Calculated properties

crystal	case	method	remark	energy of removal at the most favourable site found, using surface ligands where any are needed [eV]
HCl-covered Si(110):H (one H atop each top-layer Si atom, 3.2 adsorbed HCl per nm²)	removal of one surface atom as SiCl4(g), 1.25 nm² cell	HSE06//r²SCAN+rVV10	not checked against measurements; a rebuilt layer, which a real surface needn't reach; an upper bound	2.19